DFT results

Within RPBE//rev-vdW-DF2, the elementary step SiH₂Cl₂* → SiH₂Cl* + Cl* on the Si termination of Mo₃Si(110) at 5.9 nm⁻² I precoverage (1.35 nm² cell) (remark: an adsorbed state may be short-lived; the saddle has no imaginary mode on a rigid slab; the layer rearranges into a higher form than its reference, and a lower one may exist; DFT didn't follow the whole path; the reactant is unbound in this method, so this means little) is found to have a forward activation barrier from the adsorbed reactant of 2.96 eV. Within optB88-vdW//rev-vdW-DF2, the reaction HCl* → Cl* + H* on Al/Cu-terminated η2-CuAl(001) (axes b < c < a) (remark: the same calculation in rev-vdW-DF2 missed its lab check) is found to have a forward activation barrier from the adsorbed reactant of 0.05 eV and an apparent activation energy relative to the gas-phase reactant of -0.30 eV. Within RPBE//rev-vdW-DF2, the dissociation of adsorbed AlH(CH₃)₂ into adsorbed Al(CH₃)₂ and H on Al/Ni-terminated NiAl(110) with 7.5 preadsorbed Cl atoms per nm² (0.94 nm² cell) (remark: the layer rearranges into a higher form than its reference, and a lower one may exist; the saddle has no imaginary mode on a rigid slab; the saddle is mainly another motion than the bond's breaking) is found to have a forward activation barrier from the adsorbed reactant of 0.14 eV and a reverse reaction barrier with respect to separately adsorbed products of 0.32 eV. bond scission in SiH₄* yielding SiH₃* + H* on Si-terminated TaSi₂(101̄2) after adsorption of an additional 11.8 Si atoms nm⁻² (1.53 nm² cell) was studied in r2SCAN+rVV10//rev-vdW-DF2 (remark: the same calculation in rev-vdW-DF2 missed its lab check on clean surfaces' barriers), where its forward activation barrier from the adsorbed reactant equals 0.50 eV, its reverse reaction barrier with respect to separately adsorbed products equals 1.87 eV and its apparent activation energy relative to the gas-phase reactant equals 0.18 eV. the elementary step (CH₃)₂NNH₂* → N(CH₃)₂* + NH₂* on Mo(110) at an F precoverage of 10.7 nm⁻² (1.12 nm² cell) was studied in RPBE//rev-vdW-DF2 (remark: the layer rearranges into a higher form than its reference, and a lower one may exist; the layer has a lower arrangement that the search missed), where its forward activation barrier from the adsorbed reactant equals 0.67 eV. the reaction Ru(EtCp)(dmpd)* → Ru(EtCp)* + dmpd* on Ru(10-15) (dmpd: 2,4-dimethylpentadienyl) was studied in rev-vdW-DF2 (remark: this method missed its lab check), where its forward activation barrier from the adsorbed reactant equals 0.19 eV and its apparent activation energy relative to the gas-phase reactant equals -3.93 eV. the surface reaction Al(CH₃)₂Cl(a) → Al(CH₃)Cl(a) + CH₃(a) on Al-terminated Al₃Ta(110) with Br preadsorbed at 7.2 atoms nm⁻² (1.4 nm² cell) was studied in r2SCAN+rVV10//rev-vdW-DF2 (remark: the same calculation in rev-vdW-DF2 missed its lab check on clean surfaces' barriers; the surface itself rearranges; the layer rearranges into a lower form than its reference; the barrier may be far too high, as the path may not begin at the reactant's lowest pose; counts from the reactant's rearranged layer; the top may be too high, as its layer is in a higher form than the reactant's; may include a further rebuilding of the surface), where its forward activation barrier from the adsorbed reactant equals 1.32 eV. Within r2SCAN+rVV10//rev-vdW-DF2, the loss of one Cl atom from adsorbed BH₂Cl to the Rh(100) surface, leaving BH₂* and Cl* (remark: the same calculation in rev-vdW-DF2 missed its lab check) is found to have a forward activation barrier from the adsorbed reactant of 0.01 eV and an apparent activation energy relative to the gas-phase reactant of -2.53 eV. Within RPBE//rev-vdW-DF2, the surface reaction SiHI(a) → SiH(a) + I(a) on the Si termination of HfSi(210) (unit cell axes b < c < a) is found to have a forward activation barrier from the adsorbed reactant of 0.13 eV. the reaction Ru(tmm)(CO)3* → Ru(CH2C(CH)CH2)(CO)3* + H* on Al/Ru-terminated RuAl(110) (tmm: trimethylenemethane) was studied in rev-vdW-DF2 (remark: this method missed its lab check; a pose with a barely broken bond is lower), where its forward activation barrier from the adsorbed reactant equals 0.29 eV. the reaction Hf(CH3O)(MeCp)2(CH3)* → Hf(CH3O)(MeCp)2* + CH3* on Hf/N-terminated HfN(100) was studied in r2SCAN+rVV10//rev-vdW-DF2 (remark: the same calculation in rev-vdW-DF2 missed its lab check; DFT didn't follow the whole path), where its forward activation barrier from the adsorbed reactant equals 0.76 eV and its apparent activation energy relative to the gas-phase reactant equals -2.09 eV. the reaction Mo((CH3)3CN)(N(CH3)2)2* → Mo(N(CH3)2)2* + (CH3)3CN* on Mo/Si-terminated tetragonal MoSi2(110) was studied in rev-vdW-DF2 (remark: this method missed its lab check), where its forward activation barrier from the adsorbed reactant equals 1.15 eV.